Simulation summary

compound; space group; method; result
Ce2Se6Tl2U; No. 12; r²SCAN+rVV10; "Ce spin moment magnitude (with SOC) 1.00 μ_B; U spin moment magnitude (with SOC) 1.86 μ_B"
Rb2S8SnU3; No. 160; r²SCAN+rVV10; "U spin moment magnitude (with SOC) 1.76 μ_B; total spin moment M_spin with spin–orbit coupling (SOC) 5.66 μB per formula unit"
AcCeS3; No. 62; r²SCAN+rVV10; Ce spin moment magnitude (with SOC) 0.97 μ_B
Fe2MnPt9; No. 123; r2SCAN; "Mn spin moment magnitude (with SOC) 4.09 μ_B; Fe spin moment magnitude (with SOC) 3.57 μ_B; Pt spin moment magnitude (with SOC) 0.38 μ_B; total spin moment M_spin with spin–orbit coupling (SOC) 14.29 μB per formula unit"
AuMnZn; No. 107; r2SCAN; "Mn spin moment magnitude (with SOC) 4.18 μ_B; total spin moment M_spin with spin–orbit coupling (SOC) 4.39 μB per formula unit"
FeO6SnSr2; No. 123; r²SCAN+U; "Fe spin moment magnitude (with SOC) 3.55 μ_B; total spin moment M_spin with spin–orbit coupling (SOC) 4.00 μB per formula unit"
Ba2GaO6U; No. 225; r²SCAN+U; U spin moment magnitude (with SOC) 0.83 μ_B
IrNi2O6Zn; No. 146; r²SCAN+U; "Ni spin moment magnitude (with SOC) 1.56 μ_B; Ir spin moment magnitude (with SOC) 0.91 μ_B; total spin moment M_spin with spin–orbit coupling (SOC) 1.16 μB per formula unit"
CrNpRb2Se4; No. 10; r²SCAN+rVV10; "Cr spin moment magnitude (with SOC) 3.24 μ_B; Np spin moment magnitude (with SOC) 3.42 μ_B; total spin moment M_spin with spin–orbit coupling (SOC) 6.87 μB per formula unit"
In5Pt2Ti4; No. 10; r2SCAN; Ti spin moment magnitude (with SOC) 0.57 μ_B
Gd2SbI2; P-3m1; r²SCAN+rVV10; Gd spin moment magnitude (with SOC) 7.08 μ_B
BaF9Mn2Tl3; No. 164; r²SCAN+U; Mn spin moment magnitude (with SOC) 4.18 μ_B
Br5ClTl2U; No. 107; r²SCAN+rVV10; U spin moment magnitude (with SOC) 1.74 μ_B
Ca6Co2Sn7; No. 12; r2SCAN; Co spin moment magnitude (with SOC) 1.64 μ_B
Cl3CuFr; No. 15; r²SCAN+rVV10; "Cu spin moment magnitude (with SOC) 0.58 μ_B; Cl spin moment magnitude (with SOC) 0.11 μ_B"
AuMnSb; No. 216; r2SCAN; "Mn spin moment magnitude (with SOC) 3.88 μ_B; Sb spin moment magnitude (with SOC) 0.16 μ_B; total spin moment M_spin with spin–orbit coupling (SOC) 3.79 μB per formula unit"